Simulation summary

Task: estimate the RPBE ΔSCF on r²SCAN+rVV10 geometries result for a surface Cu atom (bonded to 9 Cu, and to Ga of the adsorbate; level with the adsorbate-free surface's top heavy atom; one of 3 alike) beside intact adsorbed GaMe on adsorbate-free Cu (111) facet (surface coverage 1.14 nm⁻²) (remark: its lab check passed, but had no case like this).
Answer: Cu 2p3/2 BE (vs. E_F, one-point calibration to experiment) 932.91 eV and ΔE_B(Cu 2p3/2) relative to the substrate line 0.10 eV